Simulation summary

Fe2VAl (Fm-3m)
functional: PBEsol
shear elastic modulus: 148 GPa
modulus of elasticity: 369 GPa

BeHg3Se4 (I-42m)
functional: HISS
HISS-predicted energy gap: 1.14 eV
calculated HISS minimum direct gap minus fundamental gap: 0.00 eV

MgZn3O4 (Cm)
functional: r2SCAN+rVV10
theoretical density: 5.03 g/cm3
E_hull (compound itself excluded from the hull): 31 meV atom⁻¹
cohesive energy: 4.24 eV/atom

ThTlF5 (P21/c)
functional: r2SCAN
net spin moment: 0.00 μ_B/atom

CuIn3P2Te2 (P-4m2), (001) surface
functional: r2SCAN
γ_surf: 0.30 J m-2

Bi6Al2Ca5 (Pbam)
functional: r2SCAN
mean atomic volume: 31.0 A^3/atom

Cd3Tb (P63/mmc)
functional: r2SCAN
theoretical density: 8.89 g/cm3
E_hull (compound itself excluded from the hull): -23 meV atom⁻¹
N(E_F): 0.46 per eV per atom

In5Te6 (C2/m)
functional: r2SCAN+rVV10
shear elastic modulus: 23 GPa
modulus of elasticity: 59 GPa

SnHg7Cu16Ge8S32 (Cm)
functional: r2SCANh
net spin moment: 0.00 μ_B/atom

Sc4SbS3 (R-3m), (01-18) slab
functional: r2SCAN+rVV10
γ_surf: 0.72 J m-2

CrBa2O4 (P21/c), (001) slab
functional: r2SCAN
VBM depth below vacuum: 1.89 eV

ordered LaTe0.25S0.75 (P63/mmc)
functional: HSE06
calculated E_g: 0.00 eV